Calculated properties

| Compound | Symmetry | Functional | Result |
|---|---|---|---|
| Pd(O2)Cl2 | P-1 | r²SCAN+rVV10 | calculated Eg 1.2 eV |
| Fr3TeF8 | I-42m | r²SCAN | ⟨V_Bader⟩(Fr) 40.8 Å3; ⟨V_Bader⟩(Te) 9.8 Å3; ⟨V_Bader⟩(F) 15.0 Å3 |
| Mn6O7F5 | Cm, monoclinic | r²SCAN+U | elastic stiffness C46 34.2 GPa |
| lead manganese rhenium oxide Pb2MnReO6 | I4mm, tetragonal | r²SCAN+U shifted to the HSE06 gap | no(589 nm) 2.48; c-axis refractive index at 589 nm 2.65 |
| Fe2PdCl8 | C2/m | r²SCAN+U+rVV10 | electric field gradient Vzz at Fe 7.75 ×10²¹ V/m²; η of the EFG at Fe 0.70 |
| FrAsSe3 | P21, monoclinic | r²SCAN+rVV10 shifted to the HSE06 gap | calculated onset–gap separation (E_onset − E_gap) 0.01 eV; photon energy hν at the 10 per micron onset of direct absorption 2.42 eV; 589 nm absorption coefficient due to k-conserving transitions 0.00 per μm; theoretical maximum power conversion efficiency of a 0.5 μm thick solar cell from direct absorption 19.0 % |
| ScCoRhSn | F-43m | r²SCAN | electronic density of states N(EF) with SO coupling 0.28 per eV per atom |
| TlH2Br3 | C2/c, monoclinic | r²SCAN+rVV10 shifted to the HSE06 gap | photon energy hν at the 1 per micron onset of direct absorption 4.78 eV; calculated onset–gap separation (E_onset − E_gap) 0.09 eV; photon energy hν at the 10 per micron onset of direct absorption 4.99 eV; 589 nm absorption coefficient due to k-conserving transitions 0.00 per μm; theoretical maximum power conversion efficiency of a 0.5 μm thick solar cell from direct absorption 0.0 % |
| thallium zinc tin chloride Tl2ZnSnCl6 | P1, triclinic | r²SCAN+rVV10 | VB1–VB2 splitting 0.52 eV |
| ordered Hf0.75Ti0.25Al2 | R3m, rhombohedral | r²SCAN | mean Bader charge on hafnium atoms 0.85 e; mean Bader charge on titanium atoms 0.93 e; mean Bader charge on aluminum atoms -0.44 e |
| C16H13IN2O | P-1, triclinic | r²SCAN+rVV10 shifted to the HSE06 gap | photon energy hν at the 1 per micron onset of direct absorption 4.11 eV; calculated onset–gap separation (E_onset − E_gap) 0.02 eV; photon energy hν at the 10 per micron onset of direct absorption 4.16 eV; 589 nm absorption coefficient due to k-conserving transitions 0.00 per μm; theoretical maximum power conversion efficiency of a 0.5 μm thick solar cell from direct absorption 0.0 % |
| Ta4CoP | P4/mcc | r²SCAN | average volume per atom 15 Å³/atom |
| titanium molybdenum arsenide TiMoAs2 | P-3m1, trigonal | r²SCAN | DOS at EF 0.46 per eV per atom |
| lanthanum nickel titanium oxide La2NiTiO6 | P21/c, monoclinic | HSE06 | calculated Eg 4.5 eV |
| Na3Am2(BO3)3 | Amm2 | r²SCAN shifted to the HSE06 gap | photon energy hν at the 1 per micron onset of direct absorption 3.39 eV; calculated onset–gap separation (E_onset − E_gap) 0.26 eV; photon energy hν at the 10 per micron onset of direct absorption 5.69 eV; 589 nm absorption coefficient due to k-conserving transitions 0.00 per μm; theoretical maximum power conversion efficiency of a 0.5 μm thick solar cell from direct absorption 1.7 % |
| yttrium bismuth iron oxide Y2BiFeO7 | Imma, orthorhombic | r²SCAN+U | max. atomic-sphere spin moment ms 3.99 μB; average spin splitting in the highest 1 eV of occupied states 0.043 eV; average spin splitting in the lowest 1 eV of unoccupied states 0.081 eV; ΔE (lowest non-altermagnetic order minus lowest altermagnetic order) 5.4 meV per magnetic atom |